First-principles data

We ran r²SCAN+rVV10//rev-vdW-DF2 on CH$_{3}$OH adsorbed on the (0001) face of ruthenium after preadsorption of 1.9 C5H4CH3 groups per nm² (lateral cell area: 1.59 nm²) (remark: the same calculation in rev-vdW-DF2 missed its lab check on clean surfaces) and found that its adsorbate binding energy (negative = attractive) is -0.71 eV.

When CHF$_{3}$ on a GaN(0001) slab with OH on three out of four top Ga atoms and H$_{2}$O on the others (associative (non-dissociative) adsorption at 0.95 nm⁻²) is calculated with RPBE-D3//r²SCAN+rVV10 (remark: not checked against measurements; the slab has an unscreened polarization field; the surface is metastable, as it has a lower form), the electronic adsorption energy ΔE$_{ads}$, exothermic negative is -0.24 eV.